Compound & Symmetry & System & Method & Remark & Result \\
\hline
HZO & Pc & pair made of W on the Hf site and Y on the Hf site, polar orthorhombic phase, alternating Hf/Zr (001) layers, charge state +1 & DFT (r2SCAN) & such values missed their lab check & initial-state O 1s core-level binding energy shift relative to the pristine crystal for an atom 3.0 Å from the defect center -0.02 eV; initial-state O 1s core-level binding energy shift relative to the pristine crystal for an atom 3.1 Å from the defect center -0.05 eV; initial-state O 1s core-level binding energy shift relative to the pristine crystal for an atom 3.2 Å from the defect center 0.70 eV; initial-state O 1s core-level binding energy shift relative to the pristine crystal for an atom 3.7 Å from the defect center 1.05 eV; initial-state O 1s core-level binding energy shift relative to the pristine crystal for an atom 3.8 Å from the defect center 0.14 eV; initial-state O 1s core-level binding-energy shift relative to the perfect crystal (single atom 3.9 Å from the defect center, lower value of the 2 inequivalent sites at that distance) -0.10 eV \\
monoclinic gallium(III) oxide & - & pair made of N on the O site and S on the O site, q = -1, 4-fold and 3-fold coordinated O sites, host O–Ga bond lengths 1.87–2.07 Å and 1.84–1.94 Å, respectively & DFT (r2SCAN) & such values missed their lab check & initial-state contribution to the O 1s XPS binding-energy shift from the pristine crystal, averaged over 2 atoms 2.4 Å from the defect centre -0.81 eV; initial-state O 1s core-level binding energy shift relative to the pristine crystal for an atom 2.8 Å from the defect center -0.34 eV; initial-state contribution to the O 1s XPS binding-energy shift from the pristine crystal, averaged over 2 atoms 3.8 Å from the defect centre -0.49 eV; initial-state contribution to the O 1s XPS binding-energy shift from the pristine crystal, averaged over 2 atoms 3.9 Å from the defect centre -0.45 eV \\